| Crystal | Symmetry | System | Functional | Remark | Result |
|---|---|---|---|---|---|
| the reaction Hf(Cp)* → Hf* + (Cp)* on Si-terminated HfSi(210) (axes b < c < a) | - | - | harmonic transition-state theory on optB88-vdW//rev-vdW-DF2 | the same calculation in rev-vdW-DF2 missed its lab check on barriers; a much lower path may exist | log10 k_f(200 °C) in s⁻¹ -7.7; log10 k_f(300 °C) in s⁻¹ -4.1; log10 k_f(400 °C) in s⁻¹ -1.5; log10 of the reverse reaction rate per site in s⁻¹ at unit coverages and 300 °C 8.9 |
| m-hafnium oxide | - | Ag in an interstitial position (Ag(i)), charge +2, spin 1/2, about Ci symmetry, nucleus: O with 3 Hf at 2.02 to 2.13 Å, 4.68 Å from the atom with the most spin, mean of 2 alike | r²SCAN on HSE06 geometries | - | oxygen-17 quadrupole coupling constant (QCC) -0.65 MHz; Voronoi spin population of the atom 0.008 electrons |
| Si (silicon) | Fd-3m | perfect 60° dislocation with an interstitial Mg at its core,, Burgers vector 1/2⟨110⟩, line along ⟨110⟩, glide plane (111), core structure: glide set, with a 5/7 ring and its core atoms paired along the line, one defect per 15.4 Å of line | HSE06 on r²SCAN geometries | the same calculation in r2SCAN missed its lab check | defect–dislocation binding energy at E_F = E_V + 0.23 eV, positive for attraction 1.03 eV; defect–dislocation binding energy at E_F = E_V + 0.73 eV, positive for attraction 1.65 eV |
| Ta(CH3)3(NH)Cl2(ads) → Ta(CH3)2(NH)Cl2(ads) + CH3(ads) on ε-TaN(10-11) (N termination) | - | - | optB88-vdW//rev-vdW-DF2 | this method puts whole depositions too far uphill | energy change of the surface reaction, each species adsorbed on its own -1.78 eV |